First-principles data

ordered Zr₀.₅Ti₀.₅Si(010) slab in No. 26, 15.5 Å thick film by PBE -> density of states within about 0.2 eV of the Fermi level 0.637 states/eV per atom
Mn₂CoNiP₂(010) slab in No. 11, 3.4 Å thick film by revPBE -> density of states within about 0.2 eV of the Fermi level 0.658 states/eV per atom, spin polarisation near the Fermi level -20.20 %, largest spin moment on one atom 3.183 μB
Si5C3 in P-43m by PBEsol -> density 2.927 g/cm³, mean distance to the nearest neighbour 1.988 Å, lattice constant a 4.643 Å, mean distance from C to its 4 nearest neighbours 1.960 Å, mean distance from Si to its 4 nearest neighbours 2.049 Å
CeTe3 in Cmcm, sheet, 1 layer by PBE+D3(BJ) -> cleavage energy 0.53 J/m²
HfWO₄(101) slab in No. 123, 11.6 Å thick film by PET-OMat-S (machine-learned potential) -> surface energy 1.06 J/m²
RuCu₂Al₃ in No. 51 by PBEsol -> lattice constant a 5.750 Å, lattice constant b 3.020 Å, lattice constant c 8.946 Å
YAl4N5 in C2/m, (100) surface, 17.4 Å film by r2SCAN -> electron affinity 5.01 eV
Ga₃SbAs₂ in No. 156 by HSEsol -> calculated band gap 0.00 eV
Sn₃S₅Se in No. 156 by PBE+D3(BJ) -> lattice constant a 3.693 Å, lattice constant c 17.47 Å
Hf3ZrSSe7 in Cm by PET-MAD-S 1.6+D3(BJ) (machine-learned potential) (remark: without LO-TO splitting) -> highest zone-center phonon 290 cm⁻¹
delta3-MoN, neutral vacancy on the Mo sublattice (VMo) (site 2 of 2), 32-atom simulation cell, Mo-rich chemical potentials by revPBE (remark: doubtful: it includes the strain energy of another functional's geometry) -> formation energy 0.52 eV
LiAgTa₂O₆ in No. 146, neutral vacancy on the Ta sublattice (VTa) (site 2 of 2), 40-atom host supercell by PBEsol -> net spin moment of the cell 1 μB, largest spin moment on one atom 0.288 μB
NaSbSeTe in No. 31, 2D sheet, 2 monolayers by PBE+D3(BJ) -> ionization energy 4.66 eV
Li2Ga, (010) film, about 9 Å thick, with Zn for the outermost Li by PBEsol -> calculated band gap 0.00 eV
ordered Hg₀.₄Zn₀.₆S₀.₈Se₀.₂ in No. 44 by PET-MAD-S 1.6 (machine-learned potential) -> formation energy -0.67 eV per atom
ordered Cd₀.₈Hg₀.₂S₀.₂Te₀.₈ in No. 44 by PBEsol -> volume 32.2 Å³ per atom